* bare W(110) surface versus an amorphous Si3N4 surface with 4.3 NH2 per nm² and 4.3 NH per nm², initial uptake of Mo(CO)6 after the inhibitor N,N-dimethylaniline (100 Pa; a layer with a one-molecule gap in each cell wherever it stays), precursor at 10 Pa: transition-state theory on optB88-vdW//r2SCAN+rVV10 (no better than guessing on published processes) (remark: r2SCAN+rVV10 missed its lab check on sticking probabilities; first steps on ideal surfaces, not a film's selectivity; one patch of a glass that a learned potential made; the slab has a lower form; this approach missed its lab check on selectivity; uptake on W(110) may be too high) log10 of the uptake rate on W(110) over that on Si3N4 (150 °C) 10.4, log10 of the uptake rate on W(110) over that on Si3N4 (250 °C) 9.2, log10 of the uptake rate on W(110) over that on Si3N4 (350 °C) 8.4